{"formula": "gaseous Si(OMe)3", "case": "name: trimethoxosilicon", "xc": "PBE0-D3(BJ)//ωB97X-D3(BJ)", "remark": "not checked against measurements", "vertical ionization energy [eV]": 7.66, "adiabatic ionization energy [eV]": 6.17, "vertical electron affinity [eV]": 0.41, "adiabatic electron affinity [eV]": 1.30, "anion vertical detachment energy [eV]": 2.16}